DFT results

1. CoCsH6Zn [P312, No. 149]: PBEsol crystallographic density Dx 4.120 g/cm³, nearest-neighbor distance averaged over all atoms 1.703 angstrom, lattice parameter a 4.419 angstrom, c-axis length 6.275 angstrom, ⟨dNN⟩ (Cs site, 6-fold coordination) 2.744 angstrom
2. In4NSb3 [I-42m, No. 121]: r2SCAN crystallographic density Dx 6.013 g/cm³, nearest-neighbor distance averaged over all atoms 2.449 angstrom, lattice parameter a 6.194 angstrom, c-axis length 12.07 angstrom, ⟨dNN⟩ (N site, 4-fold coordination) 2.214 angstrom
3. IrPtRu4W2 [C2, No. 5], chemically ordered, C2: r2SCAN crystallographic density Dx 16.90 g/cm³, nearest-neighbor distance averaged over all atoms 2.676 angstrom, lattice parameter a 10.34 angstrom, b lattice parameter 9.444 angstrom, c-axis length 7.038 angstrom, β (conventional cell) 96.27 deg
4. Pd3Pt3Rh2 [C222, No. 21]: r2SCAN crystallographic density Dx 15.65 g/cm³, nearest-neighbor distance averaged over all atoms 2.744 angstrom, lattice parameter a 5.513 angstrom, b lattice parameter 7.728 angstrom, c-axis length 5.529 angstrom, ⟨dNN⟩ (Pd site, 12-fold coordination) 2.751 angstrom
5. anti-NiAs-type NNb, at 1.5 GPa, starting from the NiAs-type structure: r2SCAN crystallographic density Dx 8.230 g/cm³, nearest-neighbor distance averaged over all atoms 2.231 angstrom, shortest Nb nearest-neighbor distance 2.231 angstrom [measured: NNb (δ, cubic, Fm-3m) at ambient pressure: density 8.3 g/cm³]
6. Al2GaN3 [Amm2, No. 38]: HSE06 crystallographic density Dx 4.510 g/cm³, nearest-neighbor distance averaged over all atoms 1.895 angstrom, lattice parameter a 4.330 angstrom, b lattice parameter 3.293 angstrom, c-axis length 17.11 angstrom, ⟨dNN⟩ (Ga site, 5-fold coordination) 2.017 angstrom
7. Bi2S4Sr [R-3m, No. 166]: r2SCAN+D3(BJ) crystallographic density Dx 5.684 g/cm³, nearest-neighbor distance averaged over all atoms 2.826 angstrom, lattice parameter a 4.088 angstrom, c-axis length 38.38 angstrom, shortest Bi nearest-neighbor distance 2.734 angstrom
8. AlIn3S4 [C2/m], Cm order with 0% unlike pairs: PBEsol crystallographic density Dx 4.613 g/cm³, nearest-neighbor distance averaged over all atoms 2.424 angstrom, lattice parameter a 8.884 angstrom, b lattice parameter 7.750 angstrom, c-axis length 11.31 angstrom, β (conventional cell) 112.6 deg